ordered Hg0.4Zn0.6Te (I-4m2, no. 119), +1.5% biaxial strain in the (001) plane; DFT (r2SCAN); unit cell dimension a 4.503 Å; lattice parameter c 31.14 Å; density 6.497 g/cc; average nearest-neighbour interatomic distance 2.722 Å; minimum first-shell distance around Te 2.673 Å; longest center-to-vertex distance in the Te coordination polyhedron 2.834 Å